HfSiC2 [P3m1] (-1.5% biaxial strain in the (11-20) plane) was studied in GGA-PBE, where its strain energy equals 6.338 meV atom⁻¹ and its mean in-plane stress σ_∥ (positive = tensile) equals -5.072 GPa. Within PET-OMAD-S (machine-learned potential), AuAg2Sn [Pmm2] (+0.8% biaxial strain in the (010) plane) is found to have a strain energy of 0.649 meV atom⁻¹ and a mean in-plane stress σ_∥ (positive = tensile) of 0.640 GPa. In2Ga3AlSb6 [Cm] (+2.4% shear strain between [010] and [100]) was studied in SevenNet-l3i5 (machine-learned potential), where its strain energy equals 0.942 meV atom⁻¹ and its shear stress τ equals 0.393 GPa. Cd3ZnTe4 [Cm] (+3% biaxial strain in the (001) plane) was studied in bond-order (force field), where its strain energy equals 11.32 meV atom⁻¹ and its mean in-plane stress σ_∥ (positive = tensile) equals 1.842 GPa. MgZn3O4 [P3m1] (-3% uniaxial strain along [0001], other dimensions held) was studied in rigid-ion Morse (force field), where its strain energy equals 5.150 meV atom⁻¹ and its uniaxial stress (+ tensile, − compressive) equals -4.572 GPa. Within MACE-MPA-0 (machine-learned potential), Pd2Si [P-62m] (-3% biaxial strain in the (0001) plane) is found to have a strain energy of 12.86 meV atom⁻¹ and a mean in-plane stress σ_∥ (positive = tensile) of -5.022 GPa. Within r²SCAN, NbRuO4 [Cmmm] (-0.5% biaxial strain in the (010) plane) is found to have a strain energy of 1.343 meV atom⁻¹ and a mean in-plane stress σ_∥ (positive = tensile) of -3.434 GPa. ScCdInO4 [R3m] (-3% biaxial strain in the (11-20) plane, other dimensions held) was studied in GGA-PBE, where its strain energy equals 24.53 meV atom⁻¹ and its mean in-plane stress σ_∥ (positive = tensile) equals -9.775 GPa. orthorhombic tridymite (SiO2) [C2221] (+1.5% biaxial strain in the (001) plane, other dimensions held) was studied in GGA-PBEsol, where its strain energy equals 0.896 meV atom⁻¹ and its mean in-plane stress σ_∥ (positive = tensile) equals 0.964 GPa. Within PET-OMat-S (machine-learned potential), Hf3Zr [Pmm2] (-2.4% biaxial strain in the (010) plane) is found to have a strain energy of 16.75 meV atom⁻¹ and a mean in-plane stress σ_∥ (positive = tensile) of -5.020 GPa. Hg2OI [C2/c] (-0.8% uniaxial strain along [100]) was studied in PET-MAD-S 1.6+D3(BJ) (machine-learned potential), where its strain energy equals 0.199 meV atom⁻¹ and its uniaxial stress (+ tensile, − compressive) equals -0.344 GPa. 8H-ZnS [P63mc] (+1% biaxial strain in the (10-10) plane, other dimensions held) was studied in PET-MAD-S 1.6 (machine-learned potential), where its strain energy equals 2.130 meV atom⁻¹ and its mean in-plane stress σ_∥ (positive = tensile) equals 1.694 GPa.